{"formula": "NH₂/NH-terminated β-Si₃N₄(0001) with 6.0 NH₂ nm⁻² and 6.0 NH nm⁻²", "case": "surface N atom (bonded to H and Si, and to Si of the adsorbate; accepting an H bond from N, donating an H bond to N; 0.1 Å above the adsorbate-free surface's top heavy atom) beside the adsorbed product of the step N-H* + SiH(NMe2)3 → N-Si(NMe2)3* + H2, coverage 0.67 per nm²", "xc": "r2SCAN+rVV10", "remark": "the product may have lower forms", "bond length d(N-H) [Å]": 1.03, "bond length d(N-Si) [Å]": 1.74, "interatomic distance of the N-Si bond (substrate to adsorbate) [Å]": 1.72, "hydrogen-bond distance to the H of the donor N–H group [Å]": 2.36, "H-to-acceptor separation in the H bond donated to nitrogen [Å]": 1.98}
{"formula": "Ir(cod)Cp adsorbed on Ir(100)", "case": "cod: 1,5-cyclooctadiene", "xc": "detailed balance with unit sticking on rev-vdW-DF2", "remark": "this method missed its lab check on binding energies", "log10 k_des (s⁻¹) at 200 °C": -1.1, "log10 k_des (s⁻¹) at 300 °C": 2.1, "log10 k_des (s⁻¹) at 400 °C": 4.4}
{"formula": "HfSiO₄ (hafnium silicate)", "sg": "I4₁/amd", "case": "boron–nitrogen defect pair (B_Si–N_O), charge -1, spin 1/2, about Cs symmetry, nucleus: O with 1 B at 1.50 Å and 2 Hf at 2.10 to 2.18 Å, 2.56 Å from the atom with the most spin, mean of 2 alike", "xc": "HSE", "¹⁷O hyperfine coupling (A_xx + A_yy + A_zz)/3 [MHz]": -8.25, "¹⁷O anisotropic HFCC A_aniso (A∥ = A_iso + 2A_aniso) [MHz]": -3.59, "quadrupolar coupling constant χ of oxygen-17 [MHz]": -4.02, "quadrupolar asymmetry parameter η_Q": 0.62, "integrated spin magnetization in the atom's Voronoi volume [electrons]": 0.019, "s contribution to the site's PAW-sphere spin magnetisation [electrons]": 0.001}
{"formula": "amorphous InGaZnO₄ surface carrying 6.9 × 10¹⁴ OH/cm²", "case": "band of the Al-O stretch of OH bonded to Al, Ga and In (mixed with the Ga-O stretch of O bonded to Al, Ga and In; 2 modes per cell) at the reacting site after the step O-H* + O-AlMe2* → (O)2AlMe* + CH4 (earlier: AlMe3 monomer binds at O-H and loses Me as CH4), 1.2 nm² cell", "xc": "r2SCAN+rVV10", "remark": "such values missed their lab check in r2SCAN+rVV10; one small patch, and a learned potential made the glass; noisy force constants; the product may have lower forms", "lower end of the band's harmonic frequency range [cm-1]": 591, "harmonic wave number of the uppermost mode in the band [cm-1]": 605}